We ran DFT-HSE06 on an ordinary Si–Si bond with additional O in the vicinity of the interface of SiO2 with (001) silicon (model 3) (1.6 Å from interface 1 on the Si side) (remark: one site in one model; the defect moves or rebonds away from this site; not checked against measurements) and found that its binding energy of O relative to a free O atom (positive if bound), charge state +2 before and after binding is 7.23 eV. When a Si dangling bond (backed by three O) with added O near the interface of SiO2 on the polar faces of 4H-SiC (4.6 Å into the amorphous SiO2 from interface 1, the Si face (0001) of 4H-SiC against SiO2) is calculated with HISS (remark: one site in one model; the site was built around H, so may be tight; a lower structure may be missing; not checked against measurements), the binding energy of O relative to a free O atom (positive if bound), charge state 0 before and after binding is 5.03 eV and the binding energy relative to an isolated O atom (positive if bound) with the Fermi level at the 4H-SiC valence band maximum is 2.62 eV.